Ba3Nb2ZrO9 (P-3m1) by SevenNet-0 (machine-learned potential) -> volume 14.7 Å³/atom
Y2C3N6 (C2/m), +1.2% equibiaxial strain in (001) by DFT (r2SCAN) (remark: doubtful) -> hole mass (harmonic mean over directions) 1.559 m_e
MnNi5Cu6 (Immm) by SOGGA11 -> density of states within about 0.4 eV of the Fermi level 1.088 states/eV per atom, spin polarisation near the Fermi level -12.03 %, largest spin moment on one atom 3.326 μB
Ga4PAsSb2 (I-42m) by DFT (r2SCAN) -> hole mass (harmonic mean over directions) 0.102 m_e
W2VSe4Te2 (P3m1) by r2SCAN+rVV10 -> lattice constant a 3.380 Å, lattice constant c 20.79 Å, density 7.990 g/cm³, mean distance to the nearest neighbour 2.584 Å
InAl5P3Sb3 (P3m1), +0.8% equibiaxial strain in (0001) by DFT (PBEsol) -> volume 25.7 Å³/atom
HfZrV6Ge4 (Amm2), +1.2% equibiaxial strain in (001) by DFT (r2SCAN) (remark: doubtful: the average over energy may be far from the value at the Fermi level itself, and can even change the other way) -> density of states within about 0.4 eV of the Fermi level 0.505 states/eV per atom
AgAl (Cmcm) by DFT (r2SCAN) -> density 6.700 g/cm³, mean distance to the nearest neighbour 2.621 Å, lattice constant a 2.984 Å, lattice constant c 4.290 Å, mean distance from the Ag site to its 11 nearest neighbours 2.828 Å